Simulation summary

[r²SCAN] hcp Ru(0001) / 11 atomic planes of Ta-terminated rock-salt TaN(111) / hcp Ru(0001) junction, listed from the bottom up, matched at 4:3:4 surface cells, strained by up to 0.3%, each crystal's close-packed rows turned from the last one's by 30° then 30° (remark: an idealized interface): interlayer spacing (between the TaN and the upper Ru) = 2.21 Å, shortest N-Ru distance (between the TaN and the upper Ru) = 3.63 Å, shortest Ta-Ru distance (between the TaN and the upper Ru) = 2.45 Å